Simulation summary

Compound & Space group & Method & Result \\
\hline
tetragonal BrSbSr$_2$ & I4$_1$/amd & LDA & incompressibility 32 GPa \\
hexagonal NiSiTa & P-62m & MACE-MPA-0 (machine-learned potential) & Hill-averaged shear modulus G$_H$ 102.9 GPa; Young's modulus (Voigt–Reuss–Hill average) 265.3 GPa; C$_{11}$ 312.1 GPa; C$_{12}$ 138.9 GPa; C$_{13}$ 172.5 GPa; C$_{33}$ 293.3 GPa \\